DFT results

With r2SCAN, we obtain for Cs2TeO4 in Pnma, orthorhombic an elastic constant C11 of 42.6 GPa, an elastic constant C12 of 11.7 GPa, an elastic constant C13 of 14.1 GPa, an elastic constant C22 of 28.9 GPa, an elastic constant C23 of 15.5 GPa and an elastic constant C33 of 35.2 GPa.
Calculations on MoWO4 in Cmmm, orthorhombic with r2SCAN+U yield an elastic constant C11 of 489 GPa, an elastic constant C12 of 26.8 GPa, an elastic constant C13 of 199 GPa, an elastic constant C22 of 427 GPa, an elastic constant C23 of 147 GPa and an elastic constant C33 of 493 GPa.
With r2SCAN+rVV10, we obtain for Cs3Sb2Br9 in P-3m1, trigonal an elastic constant C11 of 25.4 GPa, an elastic constant C12 of 9.8 GPa, an elastic constant C13 of 10.1 GPa, an elastic constant C33 of 31.1 GPa, an elastic constant C44 of 8.9 GPa and an elastic constant C14 of 0.9 GPa.
Calculations on AgMgC2O6 in P-1, triclinic with r2SCAN yield an elastic constant C11 of 249 GPa, an elastic constant C12 of 74.2 GPa, an elastic constant C13 of 71.4 GPa, an elastic constant C22 of 162 GPa, an elastic constant C23 of 55.5 GPa and an elastic constant C33 of 108 GPa.
Calculations on C5H7BrO2 in P2_12_12_1, orthorhombic with r2SCAN+rVV10 yield an elastic constant C44 of 8.9 GPa, an elastic constant C55 of 3.7 GPa and an elastic constant C66 of 8.3 GPa.
With r2SCAN, we obtain for In4Pd2NiSr in R-3m, rhombohedral an elastic constant C11 of 137 GPa, an elastic constant C12 of 62.4 GPa, an elastic constant C13 of 36.6 GPa, an elastic constant C33 of 77.3 GPa, an elastic constant C44 of 29.1 GPa and an elastic constant C14 of -17.9 GPa.
With r2SCAN, we obtain for Ga3InN4 in Cm, monoclinic an elastic constant C11 of 315 GPa, an elastic constant C12 of 100 GPa, an elastic constant C13 of 123 GPa, an elastic constant C22 of 310 GPa, an elastic constant C23 of 116 GPa and an elastic constant C33 of 295 GPa.
Calculations on Na5GdMo4O16 in I41/a with r2SCAN yield an elastic constant C11 of 91.2 GPa, an elastic constant C12 of 34.0 GPa, an elastic constant C13 of 40.1 GPa, an elastic constant C33 of 84.3 GPa, an elastic constant C44 of 23.7 GPa and an elastic constant C66 of 21.3 GPa.
With r2SCAN+rVV10, we obtain for AgTmTe2 in P-42_1m, tetragonal an elastic constant C11 of 74.3 GPa, an elastic constant C12 of 36.5 GPa, an elastic constant C13 of 41.2 GPa, an elastic constant C33 of 69.4 GPa, an elastic constant C44 of 29.8 GPa and an elastic constant C66 of 40.7 GPa.
Calculations on RuOCl2 in Immm, orthorhombic with r2SCAN+rVV10 yield an elastic constant C44 of 13.6 GPa, an elastic constant C55 of 25.6 GPa and an elastic constant C66 of 35.0 GPa.
With r2SCAN, we obtain for InAgCa3 in Cmcm, orthorhombic an elastic constant C11 of 60.1 GPa, an elastic constant C12 of 23.0 GPa, an elastic constant C13 of 10.2 GPa, an elastic constant C22 of 40.6 GPa, an elastic constant C23 of 22.1 GPa and an elastic constant C33 of 62.0 GPa.
With r2SCAN+rVV10, we obtain for C8H12ClN3O in P-1, triclinic an elastic constant C44 of 7.2 GPa, an elastic constant C55 of 13.4 GPa, an elastic constant C66 of 5.4 GPa, an elastic constant C14 of 2.8 GPa, an elastic constant C15 of -6.0 GPa and an elastic constant C16 of -2.8 GPa.